Simulation summary

compound	system	functional	remark	Bader charge of the molecule [e]	longest bond length in the molecule [Å]	largest displacement of an atom of the glass [Å]	strain energy of the glass [eV]
a-SiO$_{2}$ with OH:Si = 1:6 (Si$_{36}$O$_{75}$H$_{6}$ cell)	one CO2 molecule, transition state with closest guest–host pair C···O at 2.44 Å, in one cell's bottleneck, bounded by a ring of 9 Si plus 9 O and centred 1.22 Å from the nearest atom of the glass without the guest	r2SCAN+rVV10	the glass is a bond-switching model; a lower path may be missing	-0.04	1.168	2.05	0.93
SiO$_{2}$ with an amorphous structure	one CO2 molecule, guest stationary in the most stable position of one cell, its centre 2.98 Å from the nearest atom of the empty glass, nearest guest–host pair O–O at 2.85 Å	r2SCAN+rVV10	a learned potential made the glass	-0.02	1.170	0.15	0.04